Crystal  Symmetry  System  Theory  Remark  Result
bare m-HfO$_{2}$(001) surface  -  surface Hf atom (bonded to 4 O, and to C of the adsorbate; 0.8 Å below the adsorbate-free surface's top heavy atom) beside intact adsorbed C2H4, 0.95 nm⁻² coverage  r2SCAN on r2SCAN+rVV10 geometries  the surface is metastable, as it has a lower form; a bond of the surface opens  Bader charge of Hf (ground state) 2.48 e; Bader charge of Hf (with the core hole, counting its charge) 2.58 e
TiN  Fm$\bar{3}$m, #225  vacancy-mediated hafnium diffusion, substitutional on the Ti site, paired with V_Ti  r2SCAN meta-GGA  -  Bader charge of Hf (at the transition state) 2.21 e; magnetic moment of Hf (at the transition state) 0 μB; relaxation volume (at the transition state) 6.5 Å³; shortest Hf-N distance (at the transition state) 1.95 Å
Pt  Fm$\bar{3}$m, #225  hafnium on the platinum sublattice at the γ$_{us}$ configuration for (111) slip by 1/6[11$\bar{2}$]  r2SCAN meta-GGA  -  Bader charge of Hf (on the site nearest the fault plane) 2.00 e; distance from Hf to its nearest atom (on the site nearest the fault plane) 2.763 Å; Bader charge of Hf (far from the fault) 2.00 e; distance from Hf to its nearest atom (far from the fault) 2.774 Å; relaxation volume (far from the fault) 3.5 Å³